At the HSE06 level, Sr2ZnGe3 (strontium zinc germanide) [#8] shows a near-Fermi-level density of states (DOS, window half-width ≈ 0.2 eV) of 0.143 states/eV per atom.